crystal	space group	method	near-Fermi-level density of states (DOS, window half-width ≈ 0.2 eV) [states/eV per atom]	Fermi velocity averaged over the Fermi surface [10⁵ m/s]
ordered Hf0.5Zr0.5	P-6m2	DFT (PBE)	0.906	3.164